Calculations on valence-band holes in tetragonal Ca3ZnON2 in P4/mmm, #123 with r2SCAN + spin-orbit coupling (remark: The undoped crystal's own electrons and holes change the coefficient by 10 μV/K or more up to 10¹⁹ per cm³ at 900 K, and the second set's often at heavier doping and lower temperature too. Those values hang on the gap, and on giving electrons and holes the same relaxation time. r2SCAN usually makes a gap too narrow. HSE06 gives these bands a gap of 1.47 eV) yield a thermopower S with 1e+18 carriers/cm³ at 900 K of 165 μV/K, a thermopower S with 1e+19 carriers/cm³ at 900 K of 465 μV/K, a thermopower S with 1e+20 carriers/cm³ at 900 K of 304 μV/K and a thermopower S with 1e+21 carriers/cm³ at 900 K of 119 μV/K. Calculations on valence-band holes in orthorhombic Y2SiO5 in Pnma, #62 with r2SCAN + spin-orbit coupling yield a thermopower S with 1e+18 carriers/cm³ at 900 K of 822 μV/K, a thermopower S with 1e+19 carriers/cm³ at 900 K of 623 μV/K, a thermopower S with 1e+20 carriers/cm³ at 900 K of 425 μV/K and a thermopower S with 1e+21 carriers/cm³ at 900 K of 223 μV/K. With r2SCAN + spin-orbit coupling, we obtain for holes in C4H5AgN2 in P21/c a thermopower S with 1e+18 carriers/cm³ at 900 K of 771 μV/K, a thermopower S with 1e+19 carriers/cm³ at 900 K of 572 μV/K, a thermopower S with 1e+20 carriers/cm³ at 900 K of 374 μV/K and a thermopower S with 1e+21 carriers/cm³ at 900 K of 175 μV/K. With HSE06 + spin-orbit coupling, we obtain for free carriers (electrons) in orthorhombic Ca5Al2P6 in Pbam, #55 a thermopower S with 1e+18 carriers/cm³ at 900 K of -597 μV/K, a thermopower S with 1e+19 carriers/cm³ at 900 K of -412 μV/K, a thermopower S with 1e+20 carriers/cm³ at 900 K of -219 μV/K and a thermopower S with 1e+21 carriers/cm³ at 900 K of -59 μV/K. Calculations on valence-band holes in β-Ge3N4 in P63/m, #176 with HSE06 + spin-orbit coupling yield a thermopower S with 1e+18 carriers/cm³ at 900 K of 801 μV/K, a thermopower S with 1e+19 carriers/cm³ at 900 K of 602 μV/K, a thermopower S with 1e+20 carriers/cm³ at 900 K of 404 μV/K and a thermopower S with 1e+21 carriers/cm³ at 900 K of 204 μV/K. Calculations on free carriers (electrons) in double perovskite Ca2ScSbO6 with HSE06 + spin-orbit coupling yield a thermopower S with 1e+18 carriers/cm³ at 900 K of -681 μV/K, a thermopower S with 1e+19 carriers/cm³ at 900 K of -484 μV/K, a thermopower S with 1e+20 carriers/cm³ at 900 K of -293 μV/K and a thermopower S with 1e+21 carriers/cm³ at 900 K of -132 μV/K. Calculations on electrons in LaBiO3 in Pnma with HSE06 + spin-orbit coupling yield a thermopower S with 1e+18 carriers/cm³ at 900 K of -790 μV/K, a thermopower S with 1e+19 carriers/cm³ at 900 K of -592 μV/K, a thermopower S with 1e+20 carriers/cm³ at 900 K of -393 μV/K and a thermopower S with 1e+21 carriers/cm³ at 900 K of -192 μV/K. Calculations on free carriers (electrons) in triclinic Y6PdBr10 in P-1, #2 with r2SCAN + spin-orbit coupling (remark: The undoped crystal's own electrons and holes change the coefficient by 10 μV/K or more up to 10¹⁹ per cm³ at 600 K and up to 10²⁰ at 900 K, and the second set's often at heavier doping and lower temperature too. Those values hang on the gap, and on giving electrons and holes the same relaxation time. r2SCAN usually makes a gap too narrow. HSE06 gives these bands a gap of 0.72 eV) yield a thermopower S with 1e+18 carriers/cm³ at 900 K of -225 μV/K, a thermopower S with 1e+19 carriers/cm³ at 900 K of -268 μV/K, a thermopower S with 1e+20 carriers/cm³ at 900 K of -281 μV/K and a thermopower S with 1e+21 carriers/cm³ at 900 K of -109 μV/K. Calculations on valence-band holes in monoclinic ZnSnSbP in Cc, #9 with r2SCAN + spin-orbit coupling (remark: The undoped crystal's own electrons and holes change the coefficient by 10 μV/K or more up to 10¹⁸ per cm³ at 600 K and up to 10¹⁹ at 900 K, and the second set's often at heavier doping and lower temperature too. Those values hang on the gap, and on giving electrons and holes the same relaxation time. r2SCAN usually makes a gap too narrow. HSE06 gives these bands a gap of 0.91 eV) yield a thermopower S with 1e+18 carriers/cm³ at 900 K of 63 μV/K, a thermopower S with 1e+19 carriers/cm³ at 900 K of 350 μV/K, a thermopower S with 1e+20 carriers/cm³ at 900 K of 203 μV/K and a thermopower S with 1e+21 carriers/cm³ at 900 K of 94 μV/K. With HSE06 + spin-orbit coupling, we obtain for valence-band holes in trigonal YCu3S3 in P-31m, #162 a thermopower S with 1e+18 carriers/cm³ at 900 K of 693 μV/K, a thermopower S with 1e+19 carriers/cm³ at 900 K of 495 μV/K, a thermopower S with 1e+20 carriers/cm³ at 900 K of 304 μV/K and a thermopower S with 1e+21 carriers/cm³ at 900 K of 140 μV/K. Calculations on electrons in Na2Te2O7 in Imma with HSE06 + spin-orbit coupling yield a thermopower S with 1e+18 carriers/cm³ at 900 K of -534 μV/K, a thermopower S with 1e+19 carriers/cm³ at 900 K of -338 μV/K and a thermopower S with 1e+20 carriers/cm³ at 900 K of -156 μV/K. Calculations on free carriers (electrons) in cubic PtBe5 in F-43m, #216 with r2SCAN + spin-orbit coupling (remark: The undoped crystal's own electrons and holes change the coefficient by 10 μV/K or more up to 10¹⁹ per cm³ at 300 K, up to 10²⁰ at 600 K and up to 10²¹ at 900 K, and the second set's often at heavier doping and lower temperature too. Those values, of which some even have their sign reversed, hang on the gap, and on giving electrons and holes the same relaxation time. HSE06 gives these bands a gap of 0.31 eV) yield a thermopower S with 1e+18 carriers/cm³ at 900 K of 79 μV/K, a thermopower S with 1e+19 carriers/cm³ at 900 K of 73 μV/K, a thermopower S with 1e+20 carriers/cm³ at 900 K of 14 μV/K and a thermopower S with 1e+21 carriers/cm³ at 900 K of -151 μV/K.